First-principles data

BaOs4Sb12 (space group Im-3), r2SCAN structure; r2SCAN meta-GGA; ⟨v_F⟩ 2.63 ×10⁵ m/s